Computed values

[PBE+D3(BJ)] 2H-WSe2, ε_biax = +1% in the (0001) plane: lowest ω_opt(Γ) (< 0 if imaginary) = 25.39 cm⁻¹, relative permittivity εr (electronic contribution, averaged over directions) = 13.16
[MEAM (force field)] rocksalt TiC (space group Fm-3m), +1% [001] uniaxial strain: lowest ω_opt(Γ) (< 0 if imaginary) = 676.0 cm⁻¹
[PW91] InAlP2 (space group P-4m2): lowest ω_opt(Γ) (< 0 if imaginary) = 100.4 cm⁻¹
[PET-MAD-S 1.6 (machine-learned potential)] HfMo2N3 (space group Cm): lowest ω_opt(Γ) (< 0 if imaginary) = 93.57 cm⁻¹
[PET-MAD-S 1.6 (machine-learned potential)] ZnGeN2 (space group R3m), at 5 GPa: lowest ω_opt(Γ) (< 0 if imaginary) = 132.0 cm⁻¹
[PET-MAD-S 1.6 (machine-learned potential)] Cu3N (space group Pm-3m), -3.6% uniaxial deformation along [001], cell otherwise fixed: lowest ω_opt(Γ) (< 0 if imaginary) = 62.88 cm⁻¹
[SevenNet-l3i5 (machine-learned potential)] Sn2GeSi5 (space group Pm): lowest ω_opt(Γ) (< 0 if imaginary) = 63.80 cm⁻¹
[PET-OMat-S (machine-learned potential)] HfTa2Mo3C6 (space group Pm): lowest ω_opt(Γ) (< 0 if imaginary) = 33.12 cm⁻¹
[r2SCAN] Th3Ge2 (space group P4/mbm), -0.75% biaxial strain in the (001) plane: lowest ω_opt(Γ) (< 0 if imaginary) = 64.51 cm⁻¹
[PBEsol] InSe, sheet: lowest ω_opt(Γ) (< 0 if imaginary) = 36.40 cm⁻¹
[RPBE] anatase TiO2 (space group I41/amd), -3% (110) biaxial strain, out-of-plane dimension fixed: lowest ω_opt(Γ) (< 0 if imaginary) = 126.7 cm⁻¹
[MACE-MPA-0 (machine-learned potential)] MgCd2S2Se (space group P3m1), ε_biax = -2.4% in the (11-20) plane: lowest ω_opt(Γ) (< 0 if imaginary) = 27.37 cm⁻¹
[PBEsol] 312 MAX phase Ti3C2Ge, ε_biax = -0.75% in the (0001) plane: lowest ω_opt(Γ) (< 0 if imaginary) = 86.45 cm⁻¹
[SCC-DFTB (tight binding)] 4H-Ag (space group P63/mmc): lowest ω_opt(Γ) (< 0 if imaginary) = 32.49 cm⁻¹
[r2SCAN] H2ZnO2, 2D sheet, under an in-plane biaxial strain of +1%: lowest ω_opt(Γ) (< 0 if imaginary) = 224.8 cm⁻¹
[r²SCAN+D3(BJ)] SnSSe (space group P-3m1): lowest ω_opt(Γ) (< 0 if imaginary) = 24.50 cm⁻¹, relative permittivity εr (electronic contribution, averaged over directions) = 7.914
[r²SCAN+rVV10] Ga2AlAs2Sb (space group P3m1): lowest ω_opt(Γ) (< 0 if imaginary) = 33.81 cm⁻¹
[MACE-MPA-0 (machine-learned potential)] ScGaO3 (space group C2/m): lowest ω_opt(Γ) (< 0 if imaginary) = 54.66 cm⁻¹
[PBE] WZ InAs: lowest ω_opt(Γ) (< 0 if imaginary) = 38.29 cm⁻¹
[PET-OMat-S (machine-learned potential)] BiSbSe3, 2D sheet: lowest ω_opt(Γ) (< 0 if imaginary) = 42.48 cm⁻¹
[PBE] CsCl-type ScAl, ε_biax = -1.2% in the (001) plane (remark: doubtful: differences from other cells or methods may come from unequal k-meshes, smearings or other settings): lowest ω_opt(Γ) (< 0 if imaginary) = 279.4 cm⁻¹
[SevenNet-l3i5 (machine-learned potential)] Sn4SSe7 (space group C2): lowest ω_opt(Γ) (< 0 if imaginary) = 22.98 cm⁻¹
[MACE-MPA-0 (machine-learned potential)] NaAgClBr (space group R3m): lowest ω_opt(Γ) (< 0 if imaginary) = 46.04 cm⁻¹
[PET-OMAD-S (machine-learned potential)] Ag3Cu3Sn2 (space group Pm): lowest ω_opt(Γ) (< 0 if imaginary) = 63.49 cm⁻¹
[PBEsol] half-Heusler LiZnP, +1% uniaxial deformation along [001], cell otherwise fixed: lowest ω_opt(Γ) (< 0 if imaginary) = 232.6 cm⁻¹, relative permittivity εr (electronic contribution, averaged over directions) = 10.05, orientationally averaged refractive index in the long-wavelength limit = 3.170
[PBE] 2H-SiC (space group P63mc), +3% biaxial strain in the (0001) plane: lowest ω_opt(Γ) (< 0 if imaginary) = 257.2 cm⁻¹, relative permittivity εr (electronic contribution, averaged over directions) = 7.210 [experiment: unstrained SiC (2H, P63mc): electronic permittivity 6.51 (in the basal plane)]
[LDA] HgZnSe2 (space group P3m1): lowest ω_opt(Γ) (< 0 if imaginary) = 28.42 cm⁻¹
[PET-OMAD-S (machine-learned potential)] w-BN (space group P63mc), +1.5% biaxial strain in the (0001) plane: lowest ω_opt(Γ) (< 0 if imaginary) = 434.7 cm⁻¹
[PBE] marcasite-type RuSb2 (space group Pnnm), ε_biax = -2.4% in the (001) plane: lowest ω_opt(Γ) (< 0 if imaginary) = 88.15 cm⁻¹
[PBEsol] Ga2PAs (space group P3m1): lowest ω_opt(Γ) (< 0 if imaginary) = 61.99 cm⁻¹
[PET-MAD-S 1.6 (machine-learned potential)] YScIn2N4 (space group Pmmm), +3% uniaxial strain along [001], other dimensions held: lowest ω_opt(Γ) (< 0 if imaginary) = 101.9 cm⁻¹
[SevenNet-0+D3(BJ) (machine-learned potential)] HfPtS4 (space group P2/m), -3.6% biaxial strain in the (100) plane, other dimensions held: lowest ω_opt(Γ) (< 0 if imaginary) = 49.47 cm⁻¹